First-principles data

| Crystal | Symmetry | Theory | Remark | Excess enthalpy over a mechanical mixture of P63/mmc ThPt3 and P63/mmc ThAl3 [meV/atom] |
|---|---|---|---|---|
| orthorhombic PtAl5Th2 | Amm2 | MACE-MPA-0 (machine-learned potential) | doubtful: the cell and its end members may not have kept one structure | -78.44 |
| orthorhombic PtAl2Th | Cmcm | r2SCAN+SOC | doubtful: the cell and its end members may not have kept one structure | -227.6 |